crystal & functional & remark & E⁰ vs. standard hydrogen electrode [V] \\
\hline
[Ni(NH3)3(H2O)3]³⁺/[Ni(NH3)3(H2O)3]²⁺ redox couple in water & ωB97M-V/C-PCM//B3LYP-D4 with no outer waters and a literature proton hydration energy & the same calculation in ωB97M-V/SMD missed its lab check & 2.98 \\